DFT results

crystal & symmetry & system & functional & remark & result \\
\hline
monoclinic HfO$_2$ & - & Be substitutional on Hf (Be$_\text{Hf}$), net spin 1 μB at charge -1 and 0 μB at charge -2 & DD-r2SCAN & it has rearranged away from the named sites; one charge is never the lowest (negative U) & (−/2−) defect level above the top of the valence band 1.43 eV; (−/2−) defect level below the bottom of the conduction band 5.15 eV \\
alpha-quartz SiO$_2$ & - & native Si interstitial (Si$_\text{i}$), in its lowest form at each charge & r²SCAN & a doubtful state; not checked against measurements & (4+/2+) defect level above the top of the valence band 1.32 eV \\
bixbyite Y$_2$O$_3$ & - & As substitutional on Y (As$_\text{Y}$), on the 8a site with 6 O neighbours at a mean 2.28 Å & DD-RSH-CAM & the host's gap may be too wide & (2+/0) defect level above the top of the valence band 3.48 eV; (2+/0) defect level below the bottom of the conduction band 3.60 eV; (0/2−) defect level above the top of the valence band 5.59 eV; (0/2−) defect level below the bottom of the conduction band 1.49 eV \\
zinc-blende BAs & - & Co substitutional on B (Co$_\text{B}$) & DD-RSH-CAM & less sure for a partly filled d or f shell; this method missed its lab check & (0/−) defect level above the top of the valence band 0.47 eV; (0/−) defect level below the bottom of the conduction band 1.33 eV \\
α-Ga2O3 & R-3c & interstitial B & HSE06 + a hydrogenic model with r2SCAN's band mass & a lower state may be missing; the host's gap may be too narrow; this method missed its lab check & (+/0) defect level above the top of the valence band 4.62 eV; (+/0) defect level below the bottom of the conduction band 0.02 eV \\
W_Te defect in a free-standing 2H-WTe$_2$ monolayer & - & - & r2SCAN+rVV10 & such values missed their lab check & (+/0) defect level above the top of the valence band 0.34 eV; (+/0) defect level below the bottom of the conduction band 0.84 eV; vacuum-aligned ε(+1/0) -4.54 eV; (0/−) defect level above the top of the valence band 0.84 eV; (0/−) defect level below the bottom of the conduction band 0.34 eV; vacuum-aligned ε(0/-1) -4.04 eV \\
m-ZrO$_2$ & - & Sr substitutional on Zr (Sr$_\text{Zr}$) & HSE06 & the host's gap may be too narrow & (0/2−) defect level above the top of the valence band 1.30 eV; (0/2−) defect level below the bottom of the conduction band 3.96 eV \\
diamond-cubic Ge & - & H at an interstitial site complexed with a substitutional C dopant (H$_\text{i}$–C$_\text{Ge}$), net spin 1 μB at charge 0 and 0 μB at charge -1, in a metastable form at charge 0 & r²SCAN & it has rearranged away from the named sites; one charge would lose its carrier to a band; depends on the cell's size; this method missed its lab check & (0/−) defect level above the top of the valence band -0.03 eV; (0/−) defect level below the bottom of the conduction band 0.48 eV \\
zinc-blende GaP & F-43m & W on Ga's site, net spin 1 μB at charge 0 and 0 μB at charge -1 & DD-r2SCAN & - & (0/−) defect level above the top of the valence band 1.55 eV; (0/−) defect level below the bottom of the conduction band 0.80 eV \\
wurtzite AlN & #186 & Ge substitutional on Al (Ge$_\text{Al}$), in its lowest form at each charge & r²SCAN & not checked against measurements & (+/−) defect level above the top of the valence band 4.15 eV; pressure derivative of the (+1/-1) level position above the valence-band maximum 26 meV/GPa; shift per unit pressure of the (+1/-1) trap depth measured from the conduction band edge, E$_C$ − E$_T$ 16 meV/GPa \\
wurtzite GaN & - & native Ga interstitial (Ga$_\text{i}$), in its lowest form at each charge & HSE06 & not checked against measurements & (2+/+) defect level above the top of the valence band 2.02 eV; pressure derivative of the (+2/+1) level position above the valence-band maximum 10 meV/GPa; shift per unit pressure of the (+2/+1) trap depth measured from the conduction band edge, E$_C$ − E$_T$ 28 meV/GPa \\
Pt_N defect in a freestanding h-BN monolayer & - & - & rev-vdW-DF2 & such values missed their lab check & (+/0) defect level above the top of the valence band 1.32 eV; vacuum-aligned ε(+1/0) -4.65 eV; (0/−) defect level above the top of the valence band 4.02 eV; vacuum-aligned ε(0/-1) -1.95 eV \\